Calculated properties

## rhombohedral MgB2TiO6 (R-3)
MACE-MPA-0 (machine-learned potential) results
heat of formation: -2.84 eV atom⁻¹

## orthorhombic Mg2SnSe3 (Immm), point defect Bi_Sn, 1 in every 5 substituted
DFT-r2SCAN results
calculated energy gap between occupied and unoccupied states: 0.000 eV

## InP, (001)-cut slab, thickness ≈ 14 Å
DFT-PBE results
unit-cell parameter a: 3.913 Å
mean nearest-neighbour (NN) spacing: 2.734 Å
vertical distance between the top and bottom atoms: 11.16 Å

## trigonal CaAgAs (P31m), point defect V_As (q = 0) (next to 6 Ag and 3 Ca), calculated in a cell of 27 atoms
DFT-PBE results
remark: doubtful
net spin magnetization integrated over the cell: 0.000 μ_B
largest local spin magnetic moment μ_spin: 0.000 μ_B

## trigonal TaWMoP3 (P3m1), point defect V_Mo (q = 0), supercell size: 24 atoms, reference: pure elements
DFT (LDA) results
formation energy E_f: 2.50 eV

## VC (P-6m2), (11-20) surface, 9.8 Å film
DFT-r2SCAN results
remark: doubtful: it includes the strain energy of another functional's geometry
surface energy: 2.89 J/m2
observed: VC (Fm-3m): mean surface energy 1.35 J/m²

## tetragonal MnAu2 (I4/mmm), (001) surface, film thickness 4.3 Å
DFT-r2SCAN results
net magnetic moment μ: 1.56 Bohr magnetons per atom

## C16 Zr2Fe, (101) surface, film thickness 10.4 Å
DFT (LDA) results
average DOS within approximately ±0.2 eV of the Fermi level: 1.281 states/eV per atom

## β-Ge3N4 (P63/m), (0001) surface, film thickness 4.6 Å
DFT (LDA) results
mean nearest-neighbour (NN) spacing: 1.787 Å
vertical distance between the film's topmost and bottommost nuclei: 3.773 Å
closest atom–atom distance: 1.735 Å

## trigonal Pb6SeTe5 (P-3m1), (10-10) surface, film thickness 11.7 Å
DFT-PBEsol results
ionization potential: 4.59 eV

## RuNiGe4 (R-3m), (11-20) surface, 6.1 Å film
PET-OMat-S (machine-learned potential) results
surface energy: 0.89 J/m2

## CsInTe3 (P21/c), (010) surface, 19.9 Å film
HSE06@PBE results
ionization potential: 4.69 eV

## LiF (Fm-3m), (001) surface, 9.8 Å film
PBE+D3(BJ) results
surface energy: 0.68 J/m2
observed: LiF (Fm-3m): surface energy 0.34 J/m² (single crystal)

## monoclinic ordered YTa0.5Nb0.5O4 (C2), point defect V_Y (q = 0) (site 1 of 2), calculated in a cell of 24 atoms
DFT (LDA) results
net spin magnetization integrated over the cell: 2.998 μ_B
largest local spin magnetic moment μ_spin: 0.612 μ_B

## orthorhombic ordered Sn0.5Ge0.25Si0.25O2 (Imm2)
DFT-PBEsol results
unit-cell parameter a: 6.437 Å
b-axis length: 6.470 Å
lattice parameter c: 5.999 Å
ρ_calc: 6.196 g/cm³
mean nearest-neighbour (NN) spacing: 1.861 Å
mean Sn–neighbor distance (6 nearest neighbors): 2.040 Å

## monoclinic ordered BiSbSe0.5Te2.5 (Cm), point defect V_Bi (q = 0) (site 1 of 2), calculated in a cell of 30 atoms
PBE+D3(BJ) results
average outward breathing displacement of the defect's nearest neighbours: -0.102 Å
maximum host-atom displacement: 0.214 Å

## ordered Sb2Se2.5S0.5, atomically thin sheet
PBEsol+D3(BJ) results
remark: doubtful: it includes the strain energy of another functional's geometry
mixing energy relative to isostructural Sb2S3 and Sb2Se3 sheets: -5.273 meV/atom

## orthorhombic CdCl2 (Pnnm), (001) surface, film thickness 5.8 Å
DFT (LDA) results
remark: doubtful: it includes the strain energy of another functional's geometry
surface energy: 0.48 J/m2

## K3SbSe4 (R3c), Cl substituting for Se (4-fold site), 1 in 16
DFT-r2SCAN results
net spin magnetization integrated over the cell: 1 μ_B
largest local spin magnetic moment μ_spin: 0.141 μ_B

## rhombohedral ordered AlP0.2As0.8 (R3m), (11-20) surface, film thickness 4.0 Å
DFT-PBE results
EA: 3.71 eV

## LiAu3 (Fmmm)
revTPSS results
calculated bandgap energy: 0.00 eV

## tetragonal In2GaAs3 (I-4m2), (100) surface, film thickness 6.3 Å
DFT-PBEsol results
ionization potential: 4.87 eV

## hexagonal ZrMoTe4 (P-6m2)
rev-vdW-DF2 results
unit-cell parameter a: 3.713 Å
lattice parameter c: 13.97 Å

## ordered W0.5Mo0.5Se0.5STe0.5, atomically thin sheet
DFT-PBE results
calculated bandgap energy: 1.38 eV

## orthorhombic PdNiGaAs (Pmn21)
MACE-MPA-0 (machine-learned potential) results
heat of formation: -0.39 eV atom⁻¹

## ceria (CeO2), (111) surface, film thickness 6.3 Å
MACE-MPA-0 (machine-learned potential) results
surface energy: 0.56 J/m2
observed: CeO2 (Fm-3m): mean surface energy 1.16 J/m² (surface enthalpy, anhydrous surface, averaged over facets, calorimetry on nanoparticles)

## low cristobalite (SiO2), (001) surface, film thickness 8.7 Å
DFT-PBEsol results
surface energy: 2.04 J/m2
observed: SiO2 (amorphous): mean surface energy 0.259 J/m² (296 K, surface enthalpy, dried precipitated silica gel, heat of solution calorimetry)

## orthorhombic ordered Mg0.5Zn0.5Ge2O5 (Amm2)
SevenNet-l3i5 (machine-learned potential) results
transverse wave speed c_T in a polycrystalline solid: 3.617 km s⁻¹
θ_D^el: 540.1 K

## trigonal Si3C (P3m1), (11-20) surface, film thickness 5.1 Å
PET-OMat-S (machine-learned potential) results
surface energy: 0.91 J/m2

## Y2Sc2InN5 (I4mm)
MACE-MPA-0+D3(BJ) (machine-learned potential) results
mean atomic volume: 12.9 Å3/atom

## monoclinic ordered In0.6Al0.4P0.8As0.2 (Cm)
DFT-r2SCAN results
unit-cell parameter a: 13.47 Å
b-axis length: 4.073 Å
lattice parameter c: 9.996 Å

## orthorhombic Mo4Ag (Fmmm), (010) surface, film thickness 6.6 Å
DFT-PBE results
surface energy: 2.21 J/m2